Calculated properties

At the r²SCAN level, InOsO4 (space group P21212) shows a magnetic moment of 0.00 μB per atom. According to r²SCAN, Ba2V3RuAs4 (space group C2/m) has a magnetic moment of 0.00 μB per atom. At the r²SCAN level, NaSbSe2 (space group P21/c) shows a magnetic moment of 0.00 μB per atom. According to GGA-PBEsol, Ti5Sn2Si (space group I4/mcm) has a magnetic moment of 0.00 μB per atom. According to HSE06+D3, Ba3Hf2O7 (space group Cmmm) has a magnetic moment of 0.00 μB per atom. According to r²SCAN, Ta4Ni3Zn (space group Fm-3m) has a magnetic moment of 0.00 μB per atom. According to r²SCAN, GaSiBr3 (space group P21/m) has a magnetic moment of 0.00 μB per atom. At the r²SCAN+rVV10 level, TlCrCl3 (space group Imma) shows a magnetic moment of 0.80 μB per atom. At the GGA-PBE level, ordered W0.5Mo0.5O3 (space group Pmn21) shows a magnetic moment of 0.00 μB per atom. At the r²SCAN+rVV10 level, Te6ICl2 (space group C2/m) shows a magnetic moment of 0.00 μB per atom. At the r²SCAN+rVV10 level, PdSeS (space group P3m1) shows a magnetic moment of 0.00 μB per atom. At the r²SCAN level, Zn2(BO3)Br (space group R-3c) shows a magnetic moment of 0.00 μB per atom. According to r²SCAN, BaPd2H (space group Fd-3m) has a magnetic moment of 0.00 μB per atom. At the r²SCAN level, YRhSi (space group Pnma) shows a magnetic moment of 0.00 μB per atom. According to r²SCAN+rVV10, Fr3Ra2SbBr4 (space group R-3m) has a magnetic moment of 0.00 μB per atom. According to r²SCAN, Sr3N2Te (space group R3c) has a magnetic moment of 0.00 μB per atom.